First-principles data

compound & case & functional & remark & result \\
\hline
bare Cu(111) & RuO4 adsorbed on a full inhibitor layer of CF3COOH (bound by CF3COOH → C2O2F3* + ½ H2; 6.1 per nm²), 1.48 nm² cell & transition-state theory on optB88-vdW//r2SCAN+rVV10 & not checked against measurements; it binds more strongly between the inhibitors; rates may be too high at low temperature; with estimated vibrations & log10 of the rate constant of molecular desorption in s⁻¹ (150 °C) 12.7 \\
amorphous Si3N4 with 4.3 NH2 and 4.3 NH per nm² & HfCl4 adsorbed on a full inhibitor layer of 2,2,6,6-tetramethyl-3,5-heptanedione (enol) (bound by Hthd + NH2* → C11H19O2* + NH3; 1.7 per nm²), 1.16 nm² cell & transition-state theory on HSE06-D3(BJ)//r2SCAN+rVV10 & not checked against measurements; one patch of a glass that a learned potential made; the slab has a lower form; with estimated vibrations & log10 of the rate constant of molecular desorption in s⁻¹ (150 °C) 11.9; log10 of the rate constant of molecular desorption in s⁻¹ (250 °C) 12.8 \\
amorphous SiO2 with 4.1 OH/nm² & tricarbonyl(1,3-cyclohexadiene)ruthenium adsorbed on a full inhibitor layer of trimethoxy(propyl)silane (bound by Si(nPr)(OMe)3 + H* → SiC5H13O2* + CH4O; 2.8 per nm²), 1.45 nm² of surface per supercell & transition-state theory on HSE06-D3(BJ)//r2SCAN+rVV10 & not checked against measurements; one patch of a glass that a learned potential made; the slab has a lower form; with estimated vibrations & log10 of the rate constant of molecular desorption in s⁻¹ (150 °C) 12.3 \\
bare W(110) & HfI4 adsorbed on a full inhibitor layer of pyridine (bound by pyridine → C5H4N* + ½ H2; 4.7 per nm²), 1.48 nm² cell & transition-state theory on optB88-vdW//r2SCAN+rVV10 & not checked against measurements; with estimated vibrations & log10 of the rate constant of molecular desorption in s⁻¹ (150 °C) 11.8; log10 of the rate constant of molecular desorption in s⁻¹ (250 °C) 12.9 \\
clean Pt(111) & H2 adsorbed, 1.07 nm² of surface per supercell & transition-state theory on optB88-vdW//r2SCAN+rVV10 & not checked against measurements; its electronic state is in doubt & log10 of the rate constant of molecular desorption in s⁻¹ (150 °C) 11.2; log10 of the rate constant of molecular desorption in s⁻¹ (250 °C) 11.2; log10 of the rate constant of molecular desorption in s⁻¹ (350 °C) 11.2; log10 of the rate constant of molecular desorption in s⁻¹ (450 °C) 11.1 \\
H/4H-SiC(0001) (one H on every first-layer Si) & butanethiol adsorbed, 0.98 nm² of surface per supercell & transition-state theory on HSE06-D3(BJ)//r2SCAN+rVV10 & not checked against measurements; on the hexagonally stacked one of this polytype's two terraces & log10 of the rate constant of molecular desorption in s⁻¹ (150 °C) 11.8; log10 of the rate constant of molecular desorption in s⁻¹ (250 °C) 12.7 \\
Cl-terminated Si0.5Ge0.5(100)-(2×1) (one Cl per dimer atom) & BCl3 adsorbed, 1.22 nm² of surface per supercell & transition-state theory on optB88-vdW//r2SCAN+rVV10 & not checked against measurements; one random arrangement of the alloy & log10 of the rate constant of molecular desorption in s⁻¹ (150 °C) 12.5 \\
clean Mo(110) & bis(tert-butylimido)bis(dimethylamido)molybdenum adsorbed on a full inhibitor layer of acetylacetone (enol) (bound by Hacac → C5H7O2* + ½ H2; 3.3 per nm²), less one molecule per cell,, 1.54 nm² of surface per supercell & transition-state theory on rev-vdW-DF2//r2SCAN+rVV10 & not checked against measurements; with estimated vibrations & log10 of the rate constant of molecular desorption in s⁻¹ (150 °C) 11.7 \\
amorphous TiO2 with 4.1 OH per nm² & tetrakis(dimethylamido)titanium adsorbed on a full inhibitor layer of butanethiol (bound by BuSH + OH* → C4H9S* + H2O; 2.7 per nm²), 1.46 nm² cell & transition-state theory on rev-vdW-DF2//r2SCAN+rVV10 & not checked against measurements; one patch of a glass that a learned potential made; with estimated vibrations & log10 of the rate constant of molecular desorption in s⁻¹ (150 °C) 10.9 \\
H/Si(100)-(2×1) at one H per dimer atom & butanal adsorbed, 1.18 nm² of surface per supercell & transition-state theory on ωB97M-V//r2SCAN+rVV10 & not checked against measurements & log10 of the rate constant of molecular desorption in s⁻¹ (150 °C) 12.4 \\
pristine (100) surface of TiN & tetrakis(dimethylamido)zirconium adsorbed on a full inhibitor layer of acetylacetone (enol) (bound by Hacac → C5H7O2* + ½ H2; 3.4 per nm²), 1.78 nm² of surface per supercell & transition-state theory on optB88-vdW//r2SCAN+rVV10 & not checked against measurements; its electronic state is in doubt; with estimated vibrations & log10 of the rate constant of molecular desorption in s⁻¹ (150 °C) 9.5; log10 of the rate constant of molecular desorption in s⁻¹ (250 °C) 11.4; log10 of the rate constant of molecular desorption in s⁻¹ (350 °C) 12.6 \\
hydroxylated monoclinic ZrO2(-111) facet bearing 4.5 bridging OH groups per square nanometer & tetrakis(dimethylamido)hafnium adsorbed on a full inhibitor layer of trimethoxy(propyl)silane (bound by Si(nPr)(OMe)3 + H* → SiC5H13O2* + CH4O; 2.3 per nm²), 1.33 nm² of surface per supercell & transition-state theory on HSE06-D3(BJ)//r2SCAN+rVV10 & not checked against measurements; with estimated vibrations & log10 of the rate constant of molecular desorption in s⁻¹ (150 °C) 11.4; log10 of the rate constant of molecular desorption in s⁻¹ (250 °C) 12.9 \\